GGA-PBEsol run on Nb2Ru3Co3 in P-4m2, -0.5% uniaxial strain along [100] finished: unit cell dimension c = 7.422 Å, mass density = 10.68 g/cm³, mean nearest-neighbour distance = 2.607 Å, shortest Nb–neighbor distance in the first coordination shell = 2.595 Å, maximum first-shell bond length around niobium = 2.672 Å, average transverse strain = 0.193 %
GGA-PBE run on K3SbTe4 in R3c, uniaxial [11-20] strain of -2.4% finished: unit cell dimension c = 15.07 Å, mass density = 3.841 g/cm³, mean nearest-neighbour distance = 3.056 Å, shortest Te–neighbor distance in the first coordination shell = 2.767 Å, maximum first-shell bond length around tellurium = 2.775 Å, average transverse strain = 1.009 %
GGA-PBEsol run on Mn2CoCuSb2 in P-4m2, +3% isotropic strain within the (100) plane finished: unit cell dimension c = 6.103 Å, mass density = 7.605 g/cm³, mean nearest-neighbour distance = 2.527 Å, shortest Co–neighbor distance in the first coordination shell = 2.483 Å, maximum first-shell bond length around cobalt = 2.556 Å, strain perpendicular to the (100) plane = -2.644 %
GGA-PBE run on Pt3NiAl4 in R3, uniaxial [11-20] strain of +3% finished: unit cell dimension c = 8.330 Å, mass density = 10.79 g/cm³, mean nearest-neighbour distance = 2.538 Å, shortest Pt–neighbor distance in the first coordination shell = 2.517 Å, maximum first-shell bond length around platinum = 3.140 Å, average transverse strain = -0.925 %
GGA-PBEsol run on GaAlNP in P3m1, -3% isotropic strain within the (10-10) plane finished: unit cell dimension c = 5.642 Å, mass density = 3.944 g/cm³, mean nearest-neighbour distance = 2.004 Å, shortest Al–neighbor distance in the first coordination shell = 1.860 Å, maximum first-shell bond length around aluminum = 1.860 Å, strain perpendicular to the (10-10) plane = 2.731 %
GGA-PBEsol run on Sn4S7Se in R3m, uniaxial [11-20] strain of +2.4% finished: unit cell dimension c = 17.83 Å, mass density = 4.518 g/cm³, mean nearest-neighbour distance = 2.576 Å, shortest Se–neighbor distance in the first coordination shell = 2.684 Å, maximum first-shell bond length around selenium = 2.707 Å, average transverse strain = -0.538 %
DFT-LDA run on SiCO4 in Cmmm, under 10 GPa pressure (remark: doubtful) finished: unit cell dimension c = 2.454 Å, mean nearest-neighbour distance = 1.634 Å, shortest O–neighbor distance in the first coordination shell = 1.598 Å, maximum first-shell bond length around oxygen = 1.701 Å, volume strain εV = -5.925 %
GGA-PBE run on AgNiAl3 in R3m (remark: doubtful) finished: unit cell dimension c = 32.78 Å
GGA-PBEsol run on AlLuO3 in P3m1 (remark: doubtful) finished: unit cell dimension c = 6.273 Å
GGA-PBE run on Cd3Al in I4/mmm, under 8 GPa pressure finished: unit cell dimension c = 8.500 Å, mass density = 7.947 g/cm³, mean nearest-neighbour distance = 2.992 Å, average Cd-site bond length (12 nearest neighbors) = 2.997 Å
GGA-PBE run on Mg3SnSi2N6 in P31m, +2% isotropic strain within the (11-20) plane finished: unit cell dimension c = 5.478 Å, mass density = 3.727 g/cm³, mean nearest-neighbour distance = 1.864 Å, shortest Sn–neighbor distance in the first coordination shell = 2.014 Å, maximum first-shell bond length around tin = 2.274 Å, strain perpendicular to the (11-20) plane = -1.217 %
GGA-PBEsol run on WMoO6 in I4/mmm, -0.75% biaxial strain in the (100) plane finished: unit cell dimension c = 15.10 Å, mass density = 5.741 g/cm³, mean nearest-neighbour distance = 1.876 Å, shortest W–neighbor distance in the first coordination shell = 1.859 Å, maximum first-shell bond length around tungsten = 1.911 Å, strain perpendicular to the (100) plane = 0.598 %
GGA-PBEsol run on LuVIn in Fmm2 (remark: doubtful) finished: unit cell dimension c = 10.63 Å
r²SCAN run on TiVO4 in Pnc2, uniaxial [001] strain of -3% finished: unit cell dimension c = 5.313 Å
PBE+D3(BJ) run on LiOH in P4/nmm, -1.6% uniaxial strain along [110] (remark: doubtful) finished: unit cell dimension c = 4.099 Å; vs measured: unstrained LiOH (tetragonal, P4/nmm): a = 3.55, c = 4.35 Å
rev-vdW-DF2 run on chromium disulfide in I-42d finished: unit cell dimension c = 9.809 Å